Calculated properties

amorphous SiO2 with 4.1 OH per nm², band of the Si-O stretch of O bonded to Hf and Si (mixed with the C-C stretch of CH3 bonded to C; the higher in wavenumber of 2 such; one mode per cell) at the reacting site before the step (O)2Hf(NEtMe)2* + H2O → (O)2Hf(NEtMe)(OH)* + HNEtMe (earlier: Hf(NEtMe)4 binds at O-H and loses NEtMe as HNEtMe, then the grafted group loses NEtMe as HNEtMe to another O-H), 1.5 nm² cell by r2SCAN+rVV10 (remark: not checked against measurements; one small patch, and a learned potential made the glass) → infrared intensity per cell for polarization perpendicular to the surface 100 km/mol
hydroxylated (1̄11)-oriented monoclinic HfO₂ surface with 2.3 × 10¹⁴ terminal and 2.3 × 10¹⁴ bridging OH per cm², band of the rock of CH3 bonded to Al (mixed with the rock of CH3 bonded to Al and Hf; 2 modes per cell) at the reacting site after the step O-H* + AlMe3 → O-AlMe2* + CH4, cell covering 1.3 square nanometres by rev-vdW-DF2 (remark: not checked against measurements; the product may have lower forms) → infrared intensity per cell for polarization perpendicular to the surface 25 km/mol
otherwise H-covered Si(110), band of the antisymmetric deformation of GeH3 bonded to Ge (mixed with the antisymmetric deformation of GeH3 bonded to Si; 2 modes per cell) at the reacting site after the step Ge2H6(g) → GeH3* + GeH3* (at two bonded surface atoms (bare Si and bare Ge)), 1.3 nm² cell by r2SCAN+rVV10 (remark: not checked against measurements; the product may have lower forms) → infrared intensity per cell for polarization perpendicular to the surface 0.6 km/mol
amorphous InGaZnO4 with 6.9 OH per nm², band of the C-C stretch of CH3 bonded to C (mixed with the rock of CH3 bonded to C; skeletal bend at C bonded to three C and N; the highest in wavenumber of 4 such; 2 modes per cell) at the reacting site before the step O-SiH2(NHtBu)* + H2O → O-SiH2(OH)* + tBuNH2 (earlier: SiH2(NHtBu)2 binds at O-H and loses NHtBu as tBuNH2), 1.2 nm² cell by r2SCAN+rVV10 (remark: not checked against measurements; one small patch, and a learned potential made the glass) → infrared intensity per cell for polarization perpendicular to the surface 22 km/mol
bare AlN(101̄0) surface, band of the antisymmetric Al-N stretch of N bonded to three Al and Hf (the 2nd highest in wavenumber of 3 such; one mode per cell) at the reacting site after the step Hf(NMe2)4 → Hf(NMe2)3* + NMe2*, cell covering 0.9 square nanometres by HSE06-D3(BJ) (remark: not checked against measurements; this method's intensities are noisy here, and weak ones by twofold or more; the product may have lower forms) → infrared intensity per cell for polarization perpendicular to the surface 38 km/mol
(0001) face of beta-Si₃N₄ carrying 6.0 NH₂ sites and 6.0 NH sites per nm², band of the scissor of NH2 bonded to Si (3 modes per cell) at the reacting site before the step N-H* + Si(nPr)(OMe)3 → N-Si(nPr)(OMe)2* + MeOH, cell covering 1.5 square nanometres by rev-vdW-DF2 (remark: not checked against measurements) → infrared intensity per cell for polarization perpendicular to the surface 87 km/mol
(111) surface of TiN with every site of the next N layer taken by NH, band of the N-H stretch of NH bonded to three Ti (12 modes per cell), cell covering 0.9 square nanometres by r2SCAN+rVV10 (remark: not checked against measurements; an idealized termination) → infrared intensity per cell for polarization perpendicular to the surface 5.4 km/mol
bare Ru(0001), band of the antisymmetric deformation of CH3 bonded to O (2 modes per cell) at the reacting site before the step OMe* → H2C=O* + H* (earlier: OMe is adsorbed alone), 1.0 nm² cell by rev-vdW-DF2 (remark: not checked against measurements) → infrared intensity per cell for polarization perpendicular to the surface 0.0 km/mol